Computed values

* amorphous SiO₂ with 4.1 OH per 100 Å² of surface, reaction O-[C3H9Si]* + Ir(acac)3 → O-Ir(acac)2* + [C3H9Si]acac (Ir(acac)3 = tris(acetylacetonato)iridium) at a full inhibitor layer of (dimethylamino)trimethylsilane (bound by SiMe3(NMe2) + H* → SiC3H9* + C2H7N; 2.8 per nm²), less one molecule per cell,, surface cell area 1.45 nm², p = 10 Pa: transition-state theory on rev-vdW-DF2//r2SCAN+rVV10 (remark: not checked against measurements; a higher saddle may lie on the way; one patch of a glass that a learned potential made; the slab has a lower form; with estimated vibrations) log10 of the forward rate constant from the adsorbed state (s⁻¹) at 250 °C -21.7
* amorphous HfO₂ with 6.7 OH per 100 Å² of surface, reaction SiMe3(OMe) → SiMe3* + OMe* (with further changes of bonds; SiMe3(OMe) = methoxytrimethylsilane), surface cell area 1.19 nm², p = 10 Pa: transition-state theory on optB88-vdW//r2SCAN+rVV10 (remark: r2SCAN+rVV10 missed its lab check on sticking probabilities; a lower path may exist; one patch of a glass that a learned potential made; with estimated vibrations) log10 of the forward rate constant from the adsorbed state (s⁻¹) at 250 °C -2.2
* amorphous Si₃N₄ with 4.3×10¹⁴ cm⁻² NH₂ and 4.3×10¹⁴ cm⁻² NH, reaction N-H* + WCl5 → N-WCl4* + HCl at a full inhibitor layer of acetylacetone (enol) (bound by Hacac + NH2* → C5H7O2* + NH3; 3.4 per nm²), surface cell area 1.16 nm², p = 10 Pa: transition-state theory on HSE06-D3(BJ)//r2SCAN+rVV10 (remark: not checked against measurements; a structure isn't fully relaxed; from a constrained structure, not a true saddle; its edge-sharing tetrahedra may be unusually reactive; one patch of a glass that a learned potential made; other bonds change too; the slab has a lower form; with estimated vibrations) log10 of the forward rate constant from the adsorbed state (s⁻¹) at 400 °C -20.7
* bare copper(111), reaction [C5H9O2]* + Hf(NMe2)4 → NMe2* + [C5H9O2]Hf(NMe2)3* (Hf(NMe2)4 = tetrakis(dimethylamido)hafnium) at a full inhibitor layer of pivalic acid (bound by tBuCOOH → C5H9O2* + ½ H2; 3.4 per nm²), surface cell area 1.48 nm², p = 10 Pa: transition-state theory on optB88-vdW//r2SCAN+rVV10 (remark: not checked against measurements; from a constrained structure, not a true saddle; with estimated vibrations) log10 of the forward rate constant from the adsorbed state (s⁻¹) at 250 °C -11.9
* bare Ru(0001), reaction PhSH → S* + C6H5* + H* (in which further bonds part too; PhSH = benzenethiol), 1.01 nm² cell, gas at 10 Pa: transition-state theory on rev-vdW-DF2//r2SCAN+rVV10 (remark: this method missed its lab check on sticking probabilities; with estimated vibrations) log10 of the forward rate constant from the adsorbed state (s⁻¹) at 250 °C 7.4
* bare tungsten(110), reaction SiMe2(C2H4CF3)(NMe2) → SiMe2(C2H4CF3)* + NMe2* (SiMe2(C2H4CF3)(NMe2) = (dimethylamino)dimethyl(3,3,3-trifluoropropyl)silane), surface cell area 1.13 nm², p = 10 Pa: transition-state theory on rev-vdW-DF2//r2SCAN+rVV10 (remark: this method missed its lab check on sticking probabilities; a lower path may exist; crowded by its periodic images; with estimated vibrations) log10 of the forward rate constant from the adsorbed state (s⁻¹) at 250 °C 6.2
* bare TiN(100), reaction EtSH → SEt* + H* (by S-H scission, with the H going to the surface's N; EtSH = ethanethiol), 1.16 nm² cell, gas at 10 Pa: transition-state theory on optB88-vdW//r2SCAN+rVV10 (remark: r2SCAN+rVV10 missed its lab check on sticking probabilities; with estimated vibrations) log10 of the forward rate constant from the adsorbed state (s⁻¹) at 250 °C 10.8
* bare molybdenum(110), reaction Mo(CO)6 → Mo(CO)5* + CO* at a full inhibitor layer of 1-octanethiol (bound by OctSH → C8H17S* + ½ H2; 5.9 per nm²), surface cell area 1.54 nm², p = 10 Pa: transition-state theory on optB88-vdW//r2SCAN+rVV10 (remark: not checked against measurements; from a constrained structure, not a true saddle; the inhibitors move aside, over an unknown barrier; the top may be a constrained point on the way into the layer; with estimated vibrations) log10 of the forward rate constant from the adsorbed state (s⁻¹) at 250 °C -53.0
* amorphous TiO₂ with 4.1 OH per 100 Å² of surface, reaction O-[C4H12NSi]* + HfCl4 → O-HfCl3* + [C4H12NSi]Cl* at a full inhibitor layer of bis(dimethylamino)dimethylsilane (bound by SiMe2(NMe2)2 + H* → SiC4H12N* + C2H7N; 2.0 per nm²), less one molecule per cell,, surface cell area 1.46 nm², p = 10 Pa: transition-state theory on rev-vdW-DF2//r2SCAN+rVV10 (remark: not checked against measurements; a higher saddle may lie on the way; one patch of a glass that a learned potential made; with estimated vibrations) log10 of the forward rate constant from the adsorbed state (s⁻¹) at 250 °C -1.7
* amorphous Al₂O₃ with 7.2 OH per 100 Å² of surface, reaction MoCl5 → MoCl4* + Cl* at a full inhibitor layer of HCOOH (bound by HCOOH + OH* → CHO2* + H2O; 4.5 per nm²), less one molecule per cell,, surface cell area 1.11 nm², p = 10 Pa: transition-state theory on HSE06-D3(BJ)//r2SCAN+rVV10 (remark: not checked against measurements; from a constrained structure, not a true saddle; one patch of a glass that a learned potential made; the slab has a lower form; with estimated vibrations) log10 of the forward rate constant from the adsorbed state (s⁻¹) at 400 °C -3.5